First-principles data

According to HSE06 hybrid DFT, Nb7Co (space group Im-3m) has a net moment of 0.03 μB/atom. According to r2SCAN meta-GGA, Al5N3PAs (space group Imm2) has a calculated band gap of 0.17 eV.